Computed values

| Compound | Symmetry | Method | Calculated VBM–CBM gap [eV] |
|---|---|---|---|
| Pb3S2Se | P-3m1 | PBE | 0.6 |